| crystal | space group | case | theory | result |
|---|---|---|---|---|
| ordered GeTe0.25Se0.75 | R3m | at 8 GPa | PET-OMAD-S (machine-learned potential) | lowest zone-center optical phonon frequency (negative if imaginary) 36.22 cm⁻¹ |
| ordered GeTe0.75Se0.25 | Pm-3m | - | SevenNet-0 (machine-learned potential) | lowest zone-center optical phonon frequency (negative if imaginary) -116.5 cm⁻¹ |
| Mg2C2O3Se3 | C2 | - | PBE | lowest zone-center optical phonon frequency (negative if imaginary) 35.07 cm⁻¹; mean clamped-ion dielectric constant 3.842; n∞ (orientational average) 1.960 |
| L10 FePt | - | - | EAM (force field) | lowest zone-center optical phonon frequency (negative if imaginary) 161.0 cm⁻¹ |